r²SCAN on r²SCAN+rVV10 geometries run on H-covered Ru(0001) (θ = 1 ML, fcc sites), C atom (in a molecule with no bond to the surface; bonded to 3 C and Ru; one of 2 alike) of intact adsorbed Ru(EtCp)2, coverage 0.99 per nm² finished: ground-state q_Bader(C) = -0.08 e
r²SCAN on r²SCAN+rVV10 geometries run on bare monoclinic HfO2(-111), C atom (bonded to 3 H and N; one of 3 alike) of intact adsorbed NMe3, coverage 0.76 per nm² finished: ground-state q_Bader(C) = 0.26 e, atoms-in-molecules (AIM) charge on C with the core vacancy present and its charge counted = -0.82 e, core-hole-induced increase in the adsorbate's Bader electron count (overestimates CT) = 0.14, highest minus lowest initial-state C 1s core-level shift (CLS) among like atoms = 0.32 eV